Within rev-vdW-DF2 with HSE06 band edges, P_i in zinc blende InSb (space group F-43m) (atoms exchanged with reservoirs of the pure elements) (remark: an unsure finite-size correction; a lower state may be missing; not checked against measurements) is found to have a defect formation energy at mid-gap of 1.87 eV and a ground-state defect charge for EF − EV = Eg/2 of 1 e.
Within HSE06 hybrid DFT, Sb_Cu in cuprite Cu2O (atoms exchanged with reservoirs of the pure elements) (remark: not checked against measurements) is found to have a defect formation energy at mid-gap of 1.74 eV, a ground-state defect charge for EF − EV = Eg/2 of 0.00 e, a formation energy at the VBM for charge state +2 of 1.05 eV, a formation energy at the VBM for charge state +1 of 1.12 eV, a formation energy at the VBM for charge state 0 of 1.74 eV and a formation energy at the VBM for charge state -1 of 3.49 eV.
Ni_Sn in cassiterite (SnO2) (atoms exchanged with reservoirs of the pure elements) was studied in rev-vdW-DF2 with HSE06 band edges (remark: not checked against measurements), where its defect formation energy at mid-gap equals 3.89 eV and its ground-state defect charge for EF − EV = Eg/2 equals 0.00 e.
S_O in orthorhombic Si2ON2 (space group Cmc21) (atoms exchanged with reservoirs of the pure elements) was studied in HSE06 hybrid DFT (remark: not checked against measurements), where its defect formation energy at mid-gap equals 4.11 eV, its ground-state defect charge for EF − EV = Eg/2 equals 0.00 e, its formation energy at the VBM for charge state +1 equals 3.85 eV, its formation energy at the VBM for charge state 0 equals 4.11 eV and its formation energy at the VBM for charge state -2 equals 15.98 eV.